Relaxed structures from a DFT study of a regular Si-O bond near the interface of amorphous HfO2 on amorphous SiO2

They can include metastable forms and reference structures, such as a clean host or a free molecule. Learned potentials proposed many of the starting structures, and made any amorphous part.

A reaction's end (ClHHf40O150Si35), relaxed in r2SCAN:
227
Lattice="11 0 0 0 11 0 0 0 24.3671" pbc="T T T"
O 7.01 3.684 0.069
Si 7.975 2.374 0.174
Hf 8.009 7.357 0.166
Hf 3.29 10.769 0.221
O 1.144 3.259 0.57
O 0.789 8.707 0.576
O 7.01 1.26 0.926
Hf 4.308 7.605 0.901
O 9.287 2.808 1.072
Hf 10.565 4.634 1.166
O 6.219 8.034 1.228
O 1.593 0.264 1.284
O 9.02 8.715 1.425
Hf 10.788 10.362 1.354
O 8.687 5.832 1.504
Hf 7.258 10.104 1.487
O 3.96 0.913 1.861
O 3.446 9.304 1.862
O 9.012 0.158 1.986
Hf 2.193 2.11 2.071
O 0.625 5.893 2.304
O 4.16 3.401 2.509
O 3.423 6.731 2.485
Hf 5.642 1.977 2.681
O 5.827 10.82 2.921
O 0.168 1.466 2.951
O 7.366 3.027 2.977
O 0.181 9.141 3.013
Hf 9.235 1.904 3.112
O 9.805 4.14 3.241
Hf 7.879 4.986 3.233
Hf 1.608 7.643 3.23
O 7.537 9.166 3.322
O 1.54 3.507 3.415
Hf 9.322 8.295 3.457
Hf 3.713 10.481 3.49
O 5.962 5.521 3.632
Hf 3.997 5.099 3.662
O 2.538 1.033 3.926
Hf 0.377 5.007 4.35
O 8.189 0.612 4.377
O 8.333 6.678 4.354
O 10.912 7.119 4.45
O 2.745 8.79 4.453
O 5.364 1.722 4.623
O 2.186 6.009 4.604
Hf 6.666 10.135 4.858
Hf 1.115 2.008 4.996
O 9.995 2.358 5.194
O 4.677 10.211 5.208
O 3.888 3.918 5.319
O 6.147 8.201 5.447
O 9.283 9.1 5.359
O 7.628 4.441 5.452
O 4.48 6.32 5.587
O 0.293 0.19 5.709
Hf 6.551 6.254 5.736
O 1.285 3.901 5.835
Hf 9.213 0.356 6.095
O 10.182 5.311 6.066
Hf 4.111 8.404 6.109
Hf 4.473 2.24 6.332
Hf 9.847 7.317 6.292
O 2.443 1.673 6.616
Hf 9.063 3.646 6.59
Hf 2.774 5.2 6.58
O 7.311 10.667 6.706
O 8.053 6.803 7.098
O 8.396 1.849 7.173
O 0.499 8.089 7.153
O 2.792 9.776 7.309
Hf 0.843 10.127 7.266
O 4.911 0.605 7.511
O 3.186 7.06 7.483
O 5.945 2.927 7.588
O 9.821 10.369 7.814
O 3.448 3.734 7.935
O 5.091 8.819 7.851
O 0.023 3.072 8.027
O 1.295 5.532 8.035
O 5.863 5.794 8.073
Hf 6.788 1.002 8.225
Hf 1.857 2.291 8.477
O 8.812 4.269 8.516
O 0.928 0.502 8.742
Hf 1.67 7.448 8.822
Hf 4.038 10.377 8.915
Hf 7.862 6.099 9.041
O 9.882 6.565 9.118
Hf 5.15 4.062 9.211
Hf 10.846 4.68 9.206
Hf 4.908 7.409 9.25
O 3.361 1.327 9.47
O 3.184 8.544 9.625
O 0.456 8.989 9.645
O 6.112 10.504 9.569
O 8.455 1.154 9.669
O 6.933 7.704 9.688
Hf 10.135 10.841 9.785
O 3.81 5.843 9.934
O 5.991 2.241 10.051
O 6.889 4.663 10.206
O 1.396 3.586 10.309
O 1.093 6.298 10.523
Hf 8.001 2.942 10.577
O 9.084 9.312 10.679
O 9.863 3.78 10.913
Hf 10.429 7.686 10.941
O 4.023 3.683 10.982
Hf 7.069 9.377 10.95
O 10.807 1.016 11.212
O 5.128 8.36 11.176
O 3.928 10.628 11.218
Hf 4.256 1.709 11.322
Hf 2.663 5.127 11.448
O 8.797 6.562 11.57
Hf 0.299 2.751 11.876
Si 4.18 9.299 12.108
O 7.301 10.867 12.196
O 2.393 2.021 12.308
O 7.871 2.418 12.434
O 0.093 7.751 12.691
O 7.149 8.071 12.819
O 2.883 8.639 12.81
O 5.419 1.592 12.893
Si 6.977 1.193 13.048
O 3.541 5.89 13.041
O 1.037 4.323 13.102
Si 8.261 6.852 13.065
O 5.169 9.64 13.383
Si 2.111 1.44 13.792
O 0.464 1.675 13.837
O 7.65 5.566 13.849
O 2.518 10.927 13.842
O 9.202 7.559 14.137
Si 6.19 8.6 14.08
Si 2.32 9.361 14.167
O 9.737 4.152 14.357
Si 4.372 5.984 14.422
Si 10.819 7.756 14.404
Si 0.295 4.72 14.536
O 5.439 7.232 14.484
O 0.807 9.089 14.495
O 7.376 0.94 14.589
O 5.06 4.521 14.63
H 10.977 1.531 14.666
O 0.485 6.285 14.745
O 2.841 2.279 14.921
Si 8.359 4.721 15.06
O 7.122 9.371 15.156
O 3.244 9.082 15.465
O 7.237 3.708 15.691
Si 7.719 10.817 15.681
O 3.531 6.217 15.803
O 0.783 3.966 15.893
Si 5.631 3.804 15.976
O 9.292 0.031 16.067
O 4.986 2.339 16.312
O 8.907 5.565 16.323
Si 3.422 1.928 16.4
Cl 10.321 8.254 16.509
O 3.052 0.401 16.743
O 0.296 1.494 16.72
Si 3.361 9.822 16.894
O 7.02 0.135 17.089
Si 0.936 2.962 17.147
O 5.115 4.709 17.242
Si 4.261 6.105 17.254
Si 10.03 0.66 17.372
O 2.53 2.816 17.427
O 4.867 9.793 17.385
O 5.399 7.22 17.532
Si 8.943 5.701 17.931
O 2.473 9.026 17.974
Si 6.159 10.299 18.141
O 9.151 1.772 18.174
O 3.142 6.406 18.388
O 0.177 3.394 18.51
O 7.763 6.606 18.459
O 10.434 10.62 18.547
O 8.669 4.247 18.583
O 10.308 6.267 18.565
Si 6.463 7.442 18.729
O 6.903 8.99 18.714
Si 9.655 3.067 19.013
Si 2.635 7.821 19.048
O 5.894 0.259 19.402
Si 10.693 7.156 19.846
O 1.239 7.557 19.752
Si 9.886 10.169 20.015
O 9.875 8.552 20.072
O 5.885 6.986 20.175
O 3.68 8.344 20.194
O 8.398 10.748 20.289
Si 6.976 0.458 20.583
O 9.591 2.868 20.633
O 7.145 2.042 20.776
O 10.45 6.178 21.127
Si 4.695 7.501 21.142
O 10.848 10.829 21.159
Si 8.285 2.829 21.6
O 3.841 6.266 21.742
O 6.329 10.86 21.926
O 7.722 4.296 21.972
O 5.376 8.431 22.306
Si 0.369 0.299 22.61
O 0.921 1.847 22.589
O 1.002 7.516 22.628
O 5.141 4.221 22.696
Si 10.626 6.602 22.674
O 2.524 4.102 22.79
Si 3.808 5.126 22.905
O 8.506 2.046 23.026
Si 6.114 9.705 22.997
O 1.691 10.28 22.953
Si 6.641 4.621 23.145
O 9.387 7.48 23.162
Si 1.897 2.786 23.509
O 6.755 6.15 23.574
Si 1.57 8.68 23.552
O 10.734 5.361 23.724
O 7.478 9.347 23.803
O 10.396 10.993 23.836
O 3.164 8.621 23.851
O 3.039 1.794 24.097
O 5.234 10.309 24.235
O 3.876 5.907 24.313

A reaction's end (ClHHf40O150Si35), relaxed in r2SCAN:
227
Lattice="11 0 0 0 11 0 0 0 24.3671" pbc="T T T"
O 3.757 5.836 0.069
Hf 7.947 7.435 0.073
Si 7.991 2.389 0.248
O 6.981 3.691 0.257
Hf 3.238 10.764 0.274
O 0.825 8.6 0.487
O 1.067 3.304 0.552
O 7.058 1.21 0.933
Hf 4.298 7.573 0.933
O 9.312 2.834 1.102
Hf 10.557 4.727 1.071
O 6.195 8.184 1.22
Hf 10.778 10.203 1.187
O 1.45 0.287 1.338
O 8.673 5.804 1.264
O 8.998 8.686 1.378
Hf 7.319 10.111 1.515
O 3.438 9.306 1.838
O 3.916 0.866 1.891
O 9.178 0.19 1.986
Hf 2.232 2.214 2.082
O 0.503 6.018 2.269
O 4.252 3.295 2.411
O 3.376 6.763 2.528
Hf 5.674 1.901 2.663
Hf 7.791 4.914 2.925
O 5.812 10.766 2.871
O 7.417 2.909 2.966
O 0.166 9.091 2.962
O 0.326 1.896 3.121
Hf 9.3 1.919 3.132
O 1.936 3.965 3.124
O 9.77 4.193 3.185
Hf 1.591 7.628 3.285
O 7.63 9.239 3.346
O 5.877 5.435 3.376
Hf 3.795 4.958 3.541
Hf 9.345 8.254 3.497
Hf 3.649 10.484 3.512
O 2.561 1.122 3.965
O 8.203 6.607 4.013
Hf 0.347 5.002 4.275
O 8.23 0.575 4.374
O 10.853 7.067 4.52
O 2.696 8.831 4.464
O 5.426 1.638 4.618
O 2.13 6.051 4.665
Hf 6.626 10.188 4.827
Hf 1.06 1.88 5.115
O 9.935 2.293 5.22
O 4.633 10.223 5.205
O 3.909 3.89 5.284
O 7.495 4.392 5.275
Hf 6.52 6.272 5.321
O 6.107 8.245 5.313
O 9.276 8.926 5.437
O 4.495 6.309 5.531
O 1.28 3.823 5.653
O 0.277 0.093 5.765
O 10.106 5.211 6.01
Hf 9.193 0.302 6.133
Hf 4.117 8.38 6.11
Hf 4.458 2.189 6.288
Hf 8.874 3.619 6.445
Hf 9.839 7.199 6.438
Hf 2.772 5.159 6.542
O 2.466 1.625 6.647
O 7.29 10.613 6.692
O 7.861 6.632 6.924
O 8.375 1.793 7.19
O 0.557 7.954 7.164
O 2.811 9.774 7.251
Hf 0.842 9.968 7.321
O 4.904 0.573 7.498
O 5.96 2.856 7.548
O 3.181 6.992 7.467
O 9.799 10.27 7.814
O 3.437 3.677 7.918
O 5.079 8.721 7.867
O 0.049 2.94 7.957
O 1.25 5.416 7.952
Hf 6.775 0.936 8.223
O 5.631 5.698 8.325
O 8.768 4.233 8.372
Hf 1.843 2.2 8.521
O 0.94 0.383 8.771
Hf 7.673 5.979 8.881
O 9.712 6.564 8.892
Hf 1.729 7.26 8.893
Hf 4.012 10.361 8.901
Hf 10.743 4.545 9.099
Hf 5.144 3.87 9.181
Hf 4.811 7.372 9.32
O 3.378 1.284 9.521
O 6.072 10.421 9.549
O 3.124 8.62 9.587
O 0.417 8.836 9.566
O 8.434 1.027 9.685
O 6.884 7.575 9.763
Hf 10.101 10.753 9.783
O 3.334 6.091 10.016
O 5.973 2.118 10.051
O 6.917 4.508 10.168
O 1.333 3.431 10.269
O 0.772 6.057 10.4
Hf 7.952 2.798 10.644
O 9.022 9.22 10.643
Hf 10.301 7.568 10.738
O 9.806 3.596 10.803
O 3.974 3.7 10.899
Hf 7.014 9.336 10.94
O 5.053 8.349 11.233
O 10.816 0.794 11.255
O 3.919 10.638 11.326
Hf 4.165 1.702 11.421
Hf 2.402 4.963 11.393
O 8.877 6.425 11.652
Hf 0.214 2.562 11.916
Si 4.135 9.304 12.194
O 7.234 10.79 12.232
O 2.372 1.985 12.402
O 0.346 7.709 12.389
O 7.866 2.309 12.509
O 7.199 7.998 12.801
O 5.4 1.559 12.93
O 0.822 4.323 12.937
O 2.837 8.717 12.95
Si 6.94 1.101 13.129
O 3.116 5.527 13.129
Si 8.337 6.825 13.099
O 5.189 9.526 13.462
O 5.111 6.895 13.808
Si 1.861 1.49 13.91
O 0.334 1.966 13.856
Si 0.053 7.515 13.95
Si 5.982 8.204 13.906
O 7.672 5.651 13.977
O 9.418 7.601 14.036
O 1.972 10.909 13.98
Si 4.123 5.739 14.339
Si 2.224 9.378 14.32
O 9.651 4.085 14.418
Si 0.232 4.534 14.477
O 0.432 6.129 14.646
O 7.265 0.866 14.694
O 4.935 4.375 14.657
H 9.004 9.228 14.691
O 0.858 8.653 14.754
O 9.261 10.119 14.943
O 2.816 2.176 15
Si 8.359 4.734 15.145
O 3.286 9.316 15.53
Si 8.328 0.18 15.696
Cl 6.915 8.253 15.662
O 7.212 3.773 15.774
O 3.546 6.272 15.774
O 0.789 4.005 15.917
Si 5.608 3.818 16.027
O 9.381 1.236 16.299
O 8.958 5.627 16.35
O 5.023 2.353 16.402
Si 3.436 2.019 16.489
O 3.077 0.548 17.025
Si 3.53 10.002 16.972
O 7.6 10.649 17.044
O 5.145 4.823 17.237
O 5.098 10.089 17.229
O 0.648 1.717 17.28
Si 1.11 3.269 17.323
Si 4.189 6.144 17.265
O 2.728 3.157 17.428
Si 10.213 1.104 17.663
O 5.178 7.343 17.73
Si 8.933 5.903 17.931
O 2.734 9.099 18.036
Si 6.416 10.355 18.073
O 2.994 6.379 18.347
O 7.628 6.723 18.286
O 10.24 6.748 18.347
O 10.351 10.678 18.432
O 0.39 3.889 18.666
O 9.514 2.056 18.764
O 8.856 4.553 18.799
Si 6.356 7.479 18.833
Si 2.699 7.842 19.049
O 6.72 9.04 18.97
O 6.266 0.555 19.145
Si 9.937 3.495 19.336
O 1.243 7.752 19.675
Si 10.705 7.356 19.767
Si 9.96 10.305 19.974
O 9.883 8.704 20.114
O 5.921 6.863 20.266
O 3.721 8.238 20.251
O 8.53 10.895 20.384
Si 7.118 0.645 20.515
O 7.333 2.217 20.798
O 9.752 3.348 20.955
O 10.445 6.263 20.953
O 0.044 10.928 21.02
Si 4.746 7.451 21.223
Si 8.357 3.035 21.733
O 6.322 10.935 21.726
O 3.898 6.244 21.876
O 7.669 4.425 22.189
O 5.455 8.474 22.276
Si 0.437 0.274 22.543
Si 10.589 6.628 22.538
O 0.948 7.577 22.488
O 0.948 1.825 22.601
O 2.489 4.086 22.786
O 5.091 4.149 22.872
Si 6.088 9.851 22.884
O 1.751 10.259 22.943
Si 3.768 5.087 23.013
O 9.285 7.431 23.024
O 8.513 2.14 23.095
Si 6.552 4.636 23.347
Si 1.852 2.798 23.544
Si 1.624 8.628 23.473
O 10.766 5.406 23.595
O 10.386 10.87 23.675
O 6.532 6.173 23.785
O 3.199 8.528 23.827
O 7.415 9.486 23.777
O 5.08 10.508 23.97
O 2.97 1.845 24.234

A reaction's end (ClHHf40O150Si35), relaxed in r2SCAN:
227
Lattice="11 0 0 0 11 0 0 0 24.3671" pbc="T T T"
O 7.033 3.709 0.089
Si 7.99 2.391 0.203
Hf 8.05 7.363 0.182
Hf 3.349 10.786 0.216
O 1.218 3.266 0.558
O 0.865 8.748 0.656
O 7.015 1.277 0.931
Hf 4.351 7.615 0.902
O 9.307 2.813 1.096
Hf 10.618 4.598 1.19
O 6.263 8.026 1.236
O 1.681 0.29 1.282
O 9.044 8.73 1.421
Hf 10.845 10.454 1.446
O 8.729 5.841 1.516
Hf 7.267 10.098 1.48
O 4.015 0.921 1.856
O 3.494 9.307 1.865
O 8.999 0.162 1.991
Hf 2.265 2.131 2.06
O 0.666 5.878 2.3
O 4.157 3.398 2.51
O 3.447 6.727 2.466
Hf 5.662 1.973 2.691
O 0.147 1.353 2.899
O 5.847 10.814 2.929
O 7.381 3.029 2.98
O 0.191 9.161 3.045
Hf 9.232 1.89 3.121
O 9.82 4.13 3.249
Hf 7.91 4.984 3.225
Hf 1.617 7.648 3.2
O 7.538 9.144 3.309
O 1.484 3.458 3.386
Hf 9.33 8.289 3.424
Hf 3.738 10.476 3.488
O 5.989 5.519 3.622
Hf 4.022 5.114 3.663
O 2.557 1.034 3.905
Hf 0.396 4.996 4.343
O 8.175 0.601 4.371
O 8.351 6.673 4.351
O 10.921 7.106 4.41
O 2.761 8.773 4.44
O 5.366 1.706 4.622
O 2.201 5.991 4.583
Hf 6.675 10.109 4.852
Hf 1.126 1.97 4.984
O 10.007 2.319 5.166
O 4.686 10.193 5.213
O 3.89 3.892 5.295
O 9.277 9.097 5.325
O 7.651 4.427 5.447
O 6.15 8.178 5.439
O 4.489 6.295 5.556
O 0.299 0.157 5.681
Hf 6.555 6.229 5.71
O 1.293 3.872 5.808
O 10.189 5.298 6.042
Hf 9.215 0.327 6.075
Hf 4.125 8.378 6.105
Hf 9.844 7.304 6.232
Hf 4.463 2.217 6.326
O 2.439 1.644 6.597
Hf 9.094 3.612 6.574
Hf 2.777 5.162 6.566
O 7.309 10.645 6.7
O 8.395 1.825 7.149
O 8.056 6.807 7.062
O 0.498 8.036 7.109
Hf 0.841 10.076 7.232
O 2.792 9.725 7.32
O 3.191 7.024 7.446
O 4.901 0.575 7.511
O 5.939 2.902 7.566
O 9.815 10.303 7.762
O 3.444 3.693 7.914
O 5.096 8.764 7.865
O 0.011 3.048 7.983
O 1.281 5.502 7.991
O 5.856 5.776 8.037
Hf 6.78 0.988 8.212
Hf 1.841 2.252 8.478
O 8.802 4.239 8.489
O 0.902 0.469 8.683
Hf 1.696 7.404 8.774
Hf 7.813 6.049 8.95
Hf 4.038 10.347 8.917
Hf 5.132 4.02 9.208
Hf 10.846 4.634 9.205
O 9.828 6.514 9.169
Hf 4.915 7.379 9.292
O 3.343 1.284 9.47
O 8.455 1.129 9.636
O 3.199 8.497 9.64
O 0.448 8.937 9.56
O 6.11 10.463 9.564
Hf 10.106 10.817 9.725
O 6.953 7.628 9.758
O 3.803 5.801 9.896
O 5.985 2.217 10.019
O 6.877 4.649 10.18
O 1.406 3.536 10.251
O 1.075 6.239 10.441
Hf 7.998 2.934 10.542
O 9.088 9.275 10.646
Hf 10.417 7.664 10.837
O 9.863 3.718 10.875
O 4.012 3.654 10.976
Hf 7.075 9.369 10.956
O 10.86 0.912 11.134
O 5.151 8.34 11.24
O 3.913 10.595 11.223
Hf 4.207 1.681 11.35
Hf 2.606 5.07 11.416
O 8.936 6.599 11.776
Hf 0.29 2.63 11.883
O 7.354 10.898 12.137
Si 4.216 9.314 12.154
O 2.398 1.931 12.318
O 7.863 2.449 12.405
O 0.434 7.78 12.486
O 5.434 1.577 12.867
O 7.262 8.189 12.914
Si 6.999 1.204 13.008
O 1.034 4.361 12.973
O 3.487 5.913 12.976
O 2.975 8.688 12.967
Si 8.396 7.023 13.219
O 5.24 9.743 13.373
Si 1.889 1.457 13.818
O 0.348 1.89 13.756
Si 0.098 7.604 14.044
O 2.123 10.895 13.966
O 7.734 5.862 14.123
O 9.487 7.805 14.12
Si 6.192 8.664 14.102
O 9.662 4.176 14.272
Si 4.33 6.049 14.34
Si 2.381 9.369 14.321
Si 0.257 4.589 14.427
O 5.378 7.308 14.372
O 7.404 0.94 14.548
O 5.059 4.613 14.576
O 0.443 6.17 14.671
O 1.012 8.697 14.791
O 2.787 2.225 14.899
Si 8.403 4.769 15.132
O 7.079 9.38 15.25
O 3.412 9.284 15.572
O 7.215 3.802 15.7
O 3.494 6.317 15.725
Si 7.588 10.884 15.729
O 0.705 3.901 15.819
Si 5.602 3.914 15.942
O 9.096 0.016 16.306
O 4.923 2.478 16.284
Si 3.373 2.024 16.387
O 9.075 5.452 16.433
O 3.097 0.514 16.873
O 0.246 1.455 16.858
Cl 10.134 8.379 16.86
O 6.633 0.272 16.966
Si 3.327 9.941 17.047
Si 0.853 2.961 17.121
O 5.097 4.846 17.192
Si 4.259 6.245 17.162
H 0.306 8.657 17.314
O 2.455 2.908 17.395
O 5.416 7.362 17.366
Si 9.957 0.689 17.498
O 4.667 9.801 17.878
Si 8.912 5.664 18.023
O 2.273 9.083 17.952
Si 6.101 10.4 18.195
O 9.079 1.796 18.303
O 3.175 6.552 18.326
O 7.713 6.643 18.323
O 0.084 3.485 18.455
O 7.014 9.103 18.516
Si 6.473 7.577 18.576
O 8.567 4.267 18.75
O 10.247 6.252 18.685
O 10.403 10.652 18.67
Si 2.591 7.896 19.05
Si 9.627 3.108 19.084
O 5.993 0.325 19.489
O 1.215 7.538 19.741
Si 10.681 7.143 19.943
O 5.857 7.188 20.025
Si 9.893 10.166 20.136
O 3.594 8.425 20.221
O 9.885 8.546 20.186
O 8.41 10.718 20.457
Si 7.031 0.517 20.693
O 9.681 2.913 20.705
O 7.234 2.099 20.824
Si 4.698 7.592 21.081
O 10.51 6.151 21.209
O 10.884 10.824 21.243
Si 8.368 2.879 21.661
O 3.934 6.295 21.68
O 7.807 4.346 22.025
O 6.323 10.975 22.029
O 5.405 8.507 22.24
O 0.983 1.864 22.598
Si 0.419 0.325 22.676
O 5.199 4.248 22.67
Si 10.687 6.603 22.745
O 1.052 7.529 22.694
O 2.587 4.127 22.76
Si 3.868 5.164 22.859
Si 6.151 9.73 23.01
O 1.734 10.297 22.999
O 8.558 2.069 23.069
Si 6.683 4.652 23.164
O 9.445 7.485 23.199
Si 1.975 2.809 23.494
O 6.773 6.183 23.581
Si 1.614 8.702 23.614
O 10.79 5.351 23.768
O 7.52 9.339 23.781
O 10.456 0.044 23.913
O 3.219 8.642 23.854
O 3.121 1.812 24.07
O 3.916 5.945 24.265
O 5.299 10.27 24.3

A reaction's end (ClHHf40O150Si35), relaxed in r2SCAN:
227
Lattice="11 0 0 0 11 0 0 0 24.3671" pbc="T T T"
O 7.031 3.699 0.084
Si 7.984 2.377 0.196
Hf 8.068 7.355 0.152
Hf 3.352 10.765 0.204
O 1.246 3.264 0.547
O 0.856 8.744 0.601
O 7.011 1.262 0.929
Hf 4.37 7.603 0.889
O 9.311 2.8 1.072
Hf 10.62 4.593 1.137
O 6.283 8.004 1.232
O 1.69 0.276 1.253
O 9.058 8.723 1.391
Hf 10.852 10.445 1.401
O 8.746 5.817 1.463
Hf 7.268 10.078 1.468
O 4.02 0.892 1.849
O 3.46 9.272 1.867
O 9.009 0.147 1.966
Hf 2.274 2.111 2.046
O 0.678 5.865 2.248
O 3.472 6.705 2.45
O 4.175 3.374 2.506
Hf 5.671 1.953 2.685
O 0.167 1.362 2.851
O 5.845 10.784 2.918
O 7.389 3.016 2.964
O 0.22 9.165 2.998
Hf 9.246 1.875 3.088
O 9.831 4.117 3.21
Hf 7.92 4.979 3.186
Hf 1.653 7.654 3.161
O 7.556 9.139 3.292
O 1.521 3.445 3.378
Hf 9.356 8.295 3.384
Hf 3.74 10.454 3.483
O 5.995 5.508 3.613
Hf 4.024 5.091 3.663
O 2.567 1.016 3.899
Hf 0.418 4.996 4.283
O 8.377 6.672 4.286
O 8.178 0.591 4.353
O 10.957 7.119 4.356
O 2.75 8.761 4.445
O 5.375 1.673 4.617
O 2.216 5.976 4.555
Hf 6.679 10.094 4.832
Hf 1.14 1.969 4.97
O 10.024 2.284 5.12
O 4.687 10.169 5.207
O 3.888 3.865 5.303
O 9.308 9.101 5.287
O 7.652 4.43 5.409
O 6.152 8.165 5.416
O 4.48 6.279 5.542
O 0.302 0.147 5.63
Hf 6.541 6.221 5.676
O 1.277 3.868 5.793
O 10.198 5.3 5.94
Hf 9.221 0.325 6.058
Hf 4.124 8.352 6.115
Hf 9.87 7.302 6.157
Hf 4.446 2.164 6.311
Hf 9.115 3.603 6.479
O 2.424 1.603 6.598
Hf 2.754 5.136 6.569
O 7.329 10.615 6.685
O 8.088 6.837 7
O 8.391 1.829 7.128
O 0.462 8.035 7.143
Hf 0.872 10.07 7.163
O 2.811 9.687 7.318
O 3.135 7.004 7.424
O 4.901 0.521 7.515
O 5.912 2.835 7.555
O 9.854 10.301 7.742
O 3.413 3.658 7.909
O 5.1 8.698 7.873
O 0.054 2.98 7.998
O 1.231 5.503 8.008
O 5.822 5.782 7.967
Hf 6.79 0.931 8.197
O 8.941 4.332 8.303
Hf 1.844 2.193 8.506
O 0.96 0.371 8.679
Hf 7.812 5.999 8.826
Hf 1.675 7.394 8.806
Hf 4.05 10.307 8.937
Hf 5.128 3.943 9.178
Hf 10.831 4.59 9.208
Hf 4.917 7.323 9.314
O 9.742 6.431 9.412
O 3.369 1.245 9.501
O 8.446 1.035 9.627
O 3.206 8.461 9.649
O 6.125 10.374 9.554
O 0.418 8.871 9.651
Hf 10.149 10.7 9.723
O 6.942 7.473 9.847
O 6.978 4.461 9.868
O 3.805 5.75 9.897
O 5.967 2.13 10.042
O 1.387 3.504 10.279
O 1.092 6.24 10.501
Hf 7.967 2.758 10.606
O 9.077 9.198 10.683
O 9.797 3.644 10.829
O 4.013 3.608 10.964
Hf 10.419 7.611 10.98
Hf 7.064 9.277 10.97
O 10.873 0.883 11.075
O 5.144 8.303 11.301
O 3.92 10.562 11.264
Hf 4.209 1.645 11.392
Hf 2.59 5.021 11.416
Hf 0.241 2.592 11.884
H 7.647 5.485 12.114
O 9.04 6.641 12.204
Si 4.214 9.289 12.213
O 7.272 10.784 12.162
O 2.381 1.914 12.344
O 8.052 2.193 12.447
Cl 6.591 4.818 12.518
O 0.449 7.935 12.606
O 5.5 1.601 12.875
O 0.908 4.369 12.95
O 3.387 5.878 13.012
O 2.978 8.673 13.047
Si 7.026 1.092 13.058
O 7.266 8.236 13.079
O 5.204 9.744 13.449
Si 8.491 7.264 13.585
Si 1.85 1.431 13.836
O 0.309 1.867 13.753
O 2.025 10.858 13.984
Si 0.129 7.717 14.161
Si 6.112 8.648 14.206
O 9.522 4.215 14.276
Si 0.131 4.615 14.393
Si 4.207 6.051 14.388
O 5.288 7.282 14.394
O 9.578 8.171 14.365
Si 2.412 9.374 14.408
O 7.393 0.825 14.603
O 4.871 4.596 14.687
O 0.265 6.199 14.66
O 7.879 6.222 14.651
O 2.776 2.173 14.912
O 1.126 8.633 15.018
Si 8.394 4.823 15.294
O 6.968 9.328 15.406
O 3.498 9.394 15.607
O 0.647 3.903 15.751
O 7.12 3.918 15.771
O 3.369 6.368 15.763
Si 7.597 10.806 15.812
Si 5.508 3.958 16.032
O 9.136 10.894 16.336
Si 3.331 2.044 16.422
O 4.887 2.493 16.366
O 9.237 5.184 16.617
O 0.212 1.491 16.852
O 3.034 0.564 16.969
O 6.742 0.296 17.085
Si 0.802 3.011 17.085
Si 3.341 9.999 17.1
Si 4.122 6.275 17.207
O 4.979 4.89 17.267
O 2.403 2.985 17.363
O 5.249 7.423 17.419
Si 9.941 0.702 17.497
O 4.691 9.893 17.907
O 2.305 9.121 17.974
Si 8.9 5.703 18.095
O 7.561 6.554 18.088
O 9.078 1.865 18.274
Si 6.135 10.406 18.266
O 0.072 3.549 18.441
O 3.034 6.543 18.372
Si 6.411 7.546 18.541
O 10.125 6.618 18.581
O 6.999 9.06 18.555
O 10.348 10.643 18.658
O 8.655 4.402 19.018
Si 9.648 3.138 19.122
Si 2.554 7.942 19.068
O 5.987 0.311 19.569
O 1.174 7.686 19.799
Si 10.642 7.283 19.944
O 5.881 7.125 20.019
O 3.623 8.415 20.208
Si 9.88 10.243 20.16
O 9.824 8.637 20.298
O 8.416 10.818 20.51
O 9.716 2.825 20.727
Si 7.018 0.572 20.756
O 7.206 2.16 20.848
O 10.488 6.183 21.128
Si 4.723 7.579 21.062
O 10.929 10.901 21.203
Si 8.395 2.873 21.673
O 3.951 6.3 21.684
O 6.325 0.029 22.101
O 7.887 4.355 22.058
O 5.438 8.522 22.197
O 1.027 1.876 22.589
O 5.241 4.246 22.629
Si 0.457 0.342 22.652
Si 10.696 6.573 22.686
O 1.066 7.496 22.662
O 2.63 4.122 22.755
Si 3.91 5.157 22.848
Si 6.16 9.727 23.01
O 1.754 10.285 22.965
O 8.549 2.037 23.068
Si 6.715 4.648 23.153
O 9.466 7.453 23.178
Si 2.016 2.809 23.49
O 6.781 6.183 23.562
Si 1.622 8.683 23.571
O 10.802 5.304 23.691
O 3.226 8.62 23.835
O 7.535 9.33 23.767
O 10.478 0.054 23.874
O 3.152 1.8 24.068
O 3.964 5.924 24.262
O 5.304 10.212 24.324
